With r2SCAN, we obtain for UCoSbH₂ (#194) an electronic density of states N(EF) with SO coupling of 0.44 per eV per atom. With r2SCAN, we obtain for NiAs-type chromium antimonide (#194) an electronic density of states N(EF) with SO coupling of 0.38 per eV per atom. Calculations on MoPt6Au (P4/mmm) with r2SCAN yield an electronic density of states N(EF) with SO coupling of 0.82 per eV per atom. Calculations on TaNbVRu intermetallic (#99) with r2SCAN yield an electronic density of states N(EF) with SO coupling of 0.48 per eV per atom and a cohesive energy per atom with spin-orbit coupling (SOC) of 6.46 eV/atom. With r2SCAN, we obtain for CaPb₂RuO₆ (calcium lead ruthenium oxide) (#148) an electronic density of states N(EF) with SO coupling of 0.20 per eV per atom. With r2SCAN, we obtain for Y₆P₂TeS₃ (#12) an electronic density of states N(EF) with SO coupling of 0.31 per eV per atom. With r2SCAN, we obtain for Ir₃ZnGa₂ intermetallic (#123) an electronic density of states N(EF) with SO coupling of 0.18 per eV per atom. Calculations on Hf₄IrCu₃ intermetallic (#47) with r2SCAN yield an electronic density of states N(EF) with SO coupling of 0.90 per eV per atom and a cohesive energy per atom with spin-orbit coupling (SOC) of 5.63 eV/atom. Calculations on Ti₁₂InSn₃ intermetallic (#47) with r2SCAN yield an electronic density of states N(EF) with SO coupling of 0.62 per eV per atom. Calculations on BaCuSnP (P4/nmm) with r²SCAN+rVV10 yield an electronic density of states N(EF) with SO coupling of 0.59 per eV per atom. Calculations on Ti₂Co₂Au intermetallic (#127) with r2SCAN yield an electronic density of states N(EF) with SO coupling of 0.60 per eV per atom. With r²SCAN+rVV10, we obtain for TlLa4Cl5 (C2/m) an electronic density of states N(EF) with SO coupling of 0.09 per eV per atom.